| compound | symmetry | method | formation energy from the elements [eV atom⁻¹] |
|---|---|---|---|
| Rh3Ni2 | C2/m, no. 12 | HSE06 | 0.12 |